First-principles data

Calculations on Os migration by the interstitial mechanism in Ti2CN (I41/amd) (an ordered alloy) with PBEsol on r2SCAN geometries (remark: not checked against measurements) yield a diffusion barrier along [100] of 1.03 eV, an Em (3D) of 1.29 eV and a dissolution energy of Os at the rate-limiting saddle point (reference: bulk osmium) of 11.09 eV. Calculations on iridium diffusing by the vacancy mechanism in WC (P6̄m2) (on the W sublattice, in a pair with one W vacancy) with r²SCAN (remark: not checked against measurements; activation energies built on it missed their lab check) yield a migration energy in the (001) plane of 4.29 eV, an upper limit on the migration energy for diffusion in all three dimensions of 4.44 eV and an E_saddle,max (solute hops) − E_min (solute–vacancy pair) of 4.29 eV. Calculations on In migration by the interstitial mechanism in ZrSi2 (Cmcm) (axes c < a < b) with optB86b-vdW on r2SCAN geometries (remark: not checked against measurements) yield a migration energy in the (010) plane of 1.73 eV, an Em (3D) of 2.14 eV and a dissolution energy of In at the rate-limiting saddle point (reference: bulk indium) of 5.64 eV. Calculations on Sn migration by the vacancy mechanism in Ru2Al3 (I4/mmm) (starting from Sn on Ru's site and a vacancy of Ru, whose lowest pair has Sn moved to Al's site) with r²SCAN (remark: not checked against measurements; an upper bound; activation energies built on it missed their lab check) yield a migration energy in the (001) plane of 3.64 eV, an upper limit on the migration energy for diffusion in all three dimensions of 6.70 eV and an E_saddle,max (solute hops) − E_min (solute–vacancy pair) of 2.70 eV.